Calculated properties

DFT-LDA gives Ba3Ca2SnS6 in C2, #5 (remark: doubtful: it includes the strain energy of another functional's geometry) a formation energy of -1.9 eV per atom.
MS-PBEl gives LaSr2Ca3 in P4/mmm (remark: doubtful: it includes the strain energy of another functional's geometry) a formation energy of 0.1 eV per atom.
r²SCAN predicts that HgHfCl6 in R-3, #148 has a formation energy of -1.6 eV per atom.
DFT-LDA gives MgAgGaSe3 in Cm (remark: doubtful: it includes the strain energy of another functional's geometry) a formation energy of -0.6 eV per atom.
r²SCAN gives ScZrZn2 in Amm2, #38 a formation energy of -0.3 eV per atom.
GGA-PBEsol gives Ba2Cu3P in Pmm2, #25 a formation energy of -0.3 eV per atom.
rSCAN gives CaZnIn5 in P4/mmm (remark: doubtful: it includes the strain energy of another functional's geometry) a formation energy of -0.2 eV per atom.
AM05 gives TaNbMoSi6 in P2, #3 a formation energy of -0.6 eV per atom.
r²SCAN gives YNi4Ga in Cmmm, #65 a formation energy of -0.5 eV per atom.
SCAN predicts that La2AsTe in P4/mmm, #123 (remark: doubtful: it includes the strain energy of another functional's geometry) has a formation energy of -1.8 eV per atom.
r²SCAN gives ZrTaAlC in Cm a formation energy of -0.7 eV per atom.
r²SCAN gives Cd3Hg2STe4 in R3m, #160 a formation energy of -0.4 eV per atom.
PET-OMAD-S (machine-learned potential) predicts that BaInSiH in P3m1, #156 has a formation energy of -0.4 eV per atom.
HSE gives Cu2CdSnS2TeSe in P1, #1 a formation energy of -0.5 eV per atom.
r2SCAN+rVV10 gives Cu3Rh4Ge2 in P-3m1, #164 a formation energy of -0.3 eV per atom.
rSCAN predicts that InAlSe2 in Cm, #8 (remark: doubtful: it includes the strain energy of another functional's geometry) has a formation energy of -0.8 eV per atom.
DFT-LDA predicts that Cs3Ag3Sb2 in R-3m, #166 has a formation energy of -0.3 eV per atom.
HSE gives MoZn8 in I4/mmm, #139 a formation energy of 0.1 eV per atom.
r²SCAN gives Cs2SrZnBr6 in Fm-3m, #225 a formation energy of -2.0 eV per atom.
N12 predicts that TlPS2Se2 in P1, #1 (remark: doubtful: it includes the strain energy of another functional's geometry) has a formation energy of -0.1 eV per atom.
r²SCAN gives Sr4La2AlInO2 in I4/mmm, #139 a formation energy of -1.4 eV per atom.
GGA-PBEsol gives LaInGe in C2/m, #12 a formation energy of -0.6 eV per atom.
r2SCAN-L gives Ti2Ru3Sn in P-3m1 (remark: doubtful: it includes the strain energy of another functional's geometry) a formation energy of -0.6 eV per atom.
r2SCAN+SOC predicts that CsCdBiCl6 in P312 has a formation energy of -1.5 eV per atom.
N12 predicts that Hf2MoN in Immm has a formation energy of -0.7 eV per atom.
MS-B86bl predicts that InAl2NAs2 in Cm, #8 has a formation energy of -0.4 eV per atom.
TPSS predicts that SrNiO3 in P63mc, #186 has a formation energy of -1.7 eV per atom.
r2SCAN+D3(BJ)-ATM predicts that Na2In2Se3Te in C2, #5 has a formation energy of -0.9 eV per atom.
GGA-PBEsol predicts that Ba3SrSn8 in Pmn21 has a formation energy of -0.6 eV per atom.
HSE gives SnPb3Ge2Si2 in C2, #5 (remark: doubtful: it includes the strain energy of another functional's geometry) a formation energy of 0.3 eV per atom.
AM05 predicts that Mg2CdSc6Hg3 in Cmmm, #65 (remark: doubtful: it includes the strain energy of another functional's geometry) has a formation energy of -0.3 eV per atom.
MACE-MPA-0 (machine-learned potential) gives Ba3Zn2P4 in C2/m, #12 a formation energy of -0.8 eV per atom.